Computed values

At the r2SCAN meta-GGA level, an O atom (bonded to 2 In and 1 Zn; 1.74 Å from the defect) at interstitial H (charge +1; as a hydroxyl; nearest metals Zn at 2.4 Å, Zn at 2.5 Å, In at 2.6 Å, Ga at 2.9 Å and In at 3.0 Å) in InGaZnO4 quenched into the amorphous state at 3 K ps⁻¹ (remark: such values missed their lab check; a learned potential made the glass; includes a lasting rearrangement of the glass) shows a ¹⁷O QCC (C_Q) of 4.43 MHz and a quadrupolar asymmetry parameter ηQ of 0.23.